First-principles data

At the PBEsol on HSE06 geometries level, a defect pair of the H interstitial and W at the Hf position in monoclinic hafnium(IV) oxide (charge -1, spin 1, about C1 symmetry, nucleus: O with 2 Hf at 2.02 to 2.10 Å, 1 W at 2.04 Å and 1 H at 2.13 Å, 2.04 Å from the atom with the most spin) shows a ¹⁷O Fermi contact term of 2.06 MHz, an anisotropic part b of the ¹⁷O hyperfine interaction (A∥ = a<sub>iso</sub> + 2b) of -2.43 MHz, a C<sub>Q</sub>(¹⁷O) of -2.89 MHz and a local spin population from Voronoi analysis of 0.063 electrons.